Computed values

We ran PBEsol on LaMn2Li3 (P6/mmm, hexagonal) (uniaxial [1-100] strain of -2.4%) and found that its density of states within about 0.4 eV of the Fermi energy is 0.788 states/eV per atom, its highest spin moment of any atom is 3.316 μ_B, its strain energy is 1.778 meV atom⁻¹ and its uniaxial stress (tension positive) is -1.249 GPa.

We ran LDA on Sn (C2/m) (at 0.5 GPa) and found that its density of states within about 0.4 eV of the Fermi energy is 0.467 states/eV per atom.

We ran r2SCAN on VTi2NbSi8 (Amm2) and found that its density of states within about 0.4 eV of the Fermi energy is 0.387 states/eV per atom.

When Re2MoO9 (Cmmm, orthorhombic) is calculated with PBEsol (remark: doubtful), the density of states within about 0.4 eV of the Fermi energy is 0.298 states/eV per atom.

We ran GFN1-xTB (tight binding) on TaMo3S5Se3 (Pm) (+0.75% uniaxial strain along [001]) and found that its density of states within about 0.4 eV of the Fermi energy is 0.286 states/eV per atom, its strain energy is 0.261 meV atom⁻¹ and its uniaxial stress (tension positive) is 0.639 GPa.

We ran PBE on thiospinel Co3S4 ((110)-plane biaxial strain: +0.75%) and found that its density of states within about 0.4 eV of the Fermi energy is 0.674 states/eV per atom, its strain energy is 0.923 meV atom⁻¹ and its mean in-plane normal stress in the tension-positive convention is 1.522 GPa.

We ran PBE on Hf2TiCrN4 (P2/m) (+1.5% biaxial strain in the (100) plane, other dimensions held) and found that its density of states within about 0.4 eV of the Fermi energy is 0.440 states/eV per atom, its highest spin moment of any atom is 1.791 μ_B, its strain energy is 8.531 meV atom⁻¹ and its mean in-plane normal stress in the tension-positive convention is 8.400 GPa.

When ZrWMo4N6 (P3m1, trigonal) (uniaxial [1-100] strain of +1.5%) is calculated with r2SCAN, the density of states within about 0.4 eV of the Fermi energy is 0.411 states/eV per atom, the strain energy is 3.072 meV atom⁻¹ and the uniaxial stress (tension positive) is 6.621 GPa.